At the scalar-relativistic MP2 level, a pair of neutral C and Rh atoms in vacuum (lowest electronic state found, relative to the separate atoms) (remark: not checked against measurements) shows an energy relative to the separated atoms at R = 1 Å of 23.77 eV, an energy relative to the separated atoms at R = 1.1 Å of 9.452 eV and an energy relative to the separated atoms at R = 1.2 Å of 1.157 eV.
According to scalar-relativistic r²SCAN, a pair of neutral Ru and I atoms in vacuum (lowest electronic state found, relative to the separate atoms) (remark: not checked against measurements) has an energy relative to the separated atoms at R = 1.4 Å of 47.73 eV, an energy relative to the separated atoms at R = 1.5 Å of 30.28 eV, an energy relative to the separated atoms at R = 1.6 Å of 18.57 eV, an energy relative to the separated atoms at R = 1.8 Å of 5.625 eV, an energy relative to the separated atoms at R = 2 Å of 0.066 eV and an energy relative to the separated atoms at R = 2.2 Å of -2.155 eV.
At the scalar-relativistic PBE0 level, an isolated pair of neutral Ti and Zr atoms (lowest electronic state found, relative to the separate atoms) (remark: not checked against measurements) shows an energy relative to the separated atoms at R = 1.2 Å of 43.65 eV, an energy relative to the separated atoms at R = 1.3 Å of 25.96 eV, an energy relative to the separated atoms at R = 1.4 Å of 14.61 eV, an energy relative to the separated atoms at R = 1.5 Å of 7.455 eV, an energy relative to the separated atoms at R = 1.6 Å of 3.126 eV and an energy relative to the separated atoms at R = 1.8 Å of -0.882 eV.
According to scalar-relativistic r²SCAN, a pair of neutral La and Ta atoms in vacuum (lowest electronic state found, relative to the separate atoms) (remark: not checked against measurements; r2SCAN's free La atom has a configuration that isn't the lowest in CCSD(T); lacks spin-orbit coupling, which matters here) has an energy relative to the separated atoms at R = 1.8 Å of 4.308 eV, an energy relative to the separated atoms at R = 2 Å of -0.898 eV and an energy relative to the separated atoms at R = 2.2 Å of -2.913 eV.
At the scalar-relativistic r²SCAN level, a pair of neutral Rb and Sr atoms in vacuum (lowest electronic state found, relative to the separate atoms) (remark: not checked against measurements) shows an energy relative to the separated atoms at R = 3.5 Å of 0.292 eV, an energy relative to the separated atoms at R = 3.75 Å of 0.037 eV and an energy relative to the separated atoms at R = 4 Å of -0.117 eV.
At the scalar-relativistic ωB97M-V level, a pair of neutral Mg and Bi atoms in vacuum (lowest electronic state found, relative to the separate atoms) (remark: not checked against measurements; lacks spin-orbit coupling, which matters here) shows an energy relative to the separated atoms at R = 1.6 Å of 13.49 eV, an energy relative to the separated atoms at R = 1.8 Å of 6.470 eV, an energy relative to the separated atoms at R = 2 Å of 2.834 eV, an energy relative to the separated atoms at R = 2.2 Å of 1.029 eV, an energy relative to the separated atoms at R = 2.4 Å of 0.240 eV and an energy relative to the separated atoms at R = 2.6 Å of -0.070 eV.
According to scalar-relativistic ωB97M-V, a pair of neutral C and Re atoms in vacuum (lowest electronic state found, relative to the separate atoms) (remark: not checked against measurements) has an energy relative to the separated atoms at R = 0.2 Å of 7129.4 eV, an energy relative to the separated atoms at R = 0.25 Å of 4350.8 eV, an energy relative to the separated atoms at R = 0.3 Å of 2838.8 eV, an energy relative to the separated atoms at R = 0.35 Å of 1915.4 eV, an energy relative to the separated atoms at R = 0.4 Å of 1324.4 eV and an energy relative to the separated atoms at R = 0.45 Å of 940.1 eV.
According to scalar-relativistic MP2, a neutral Zn atom interacting with a second neutral Zn atom in vacuum (lowest electronic state found, relative to the separate atoms) (remark: not checked against measurements) has an energy relative to the separated atoms at R = 0.7 Å of 457.0 eV, an energy relative to the separated atoms at R = 0.8 Å of 273.0 eV, an energy relative to the separated atoms at R = 1 Å of 102.3 eV, an energy relative to the separated atoms at R = 1.1 Å of 62.76 eV, an energy relative to the separated atoms at R = 1.2 Å of 39.51 eV and an energy relative to the separated atoms at R = 1.3 Å of 25.56 eV.
According to scalar-relativistic r²SCAN, a pair of neutral Cd and Re atoms in vacuum (lowest electronic state found, relative to the separate atoms) (remark: not checked against measurements) has an energy relative to the separated atoms at R = 0.9 Å of 430.8 eV and an energy relative to the separated atoms at R = 1 Å of 267.5 eV.
At the scalar-relativistic PBE0 level, an isolated pair of neutral He and Ir atoms (lowest electronic state found, relative to the separate atoms) (remark: not checked against measurements; lacks spin-orbit coupling, which matters here) shows an energy relative to the separated atoms at R = 2 Å of 0.323 eV, an energy relative to the separated atoms at R = 2.2 Å of 0.188 eV, an energy relative to the separated atoms at R = 2.4 Å of 0.109 eV, an energy relative to the separated atoms at R = 2.6 Å of 0.061 eV and an energy relative to the separated atoms at R = 2.8 Å of 0.032 eV.
According to scalar-relativistic CCSD(T), an isolated pair of neutral Rh and Os atoms (lowest electronic state found, relative to the separate atoms) (remark: not checked against measurements; lacks spin-orbit coupling, which matters here; less sure, as one determinant describes the pair poorly) has an energy relative to the separated atoms at R = 2 Å of -2.040 eV and an energy relative to the separated atoms at R = 2.2 Å of -2.837 eV.
According to scalar-relativistic ωB97M-V, a pair of neutral Mn and Nb atoms in vacuum (lowest electronic state found, relative to the separate atoms) (remark: not checked against measurements) has an energy relative to the separated atoms at R = 0.6 Å of 943.1 eV, an energy relative to the separated atoms at R = 0.7 Å of 525.5 eV, an energy relative to the separated atoms at R = 0.8 Å of 289.2 eV, an energy relative to the separated atoms at R = 0.9 Å of 163.1 eV, an energy relative to the separated atoms at R = 1 Å of 93.68 eV and an energy relative to the separated atoms at R = 1.1 Å of 53.75 eV.